DFT results

cobalt tantalate (No. 136) was studied in BLYP, where its static dielectric constant ε_0 equals 40.5. In the lab, it shows a static permittivity of 29 (ceramic, at microwave frequency).